[PET-OMat-S (machine-learned potential)] MgZrAg [P4/nmm]: volume = 20.8 Å³/atom